First-principles data

Formula; Space group; Functional; Linear birefringence; Refractive index (RI)
TlCa₂SbTe₄; Cmmm; r2SCAN, of the electrons alone; 0.291; 4.134
K₄ZnP₂; R3̄m; r2SCAN, of the electrons alone, at long wavelengths; 0.320; 2.058